Simulation summary

With r2SCAN, we obtain for pyrochlore Gd2Ru2O7 (remark: the magnetic order is undecided) a net magnetic moment μ of 0.0 μ_B/atom.
Calculations on Cd2ZnTe2Se (space group No. 44) with HSE06 yield a net magnetic moment μ of 0.0 μ_B/atom.